{"compound": "Ba4Ni4CrO3(PO4)(P2O7)3", "space_group": "P1", "method": "r2SCAN+U", "bulk modulus [GPa]": 61}
{"compound": "CsZr6C4Bi3", "space_group": "R-3m", "method": "DFT (r2SCAN)", "bulk modulus [GPa]": 55}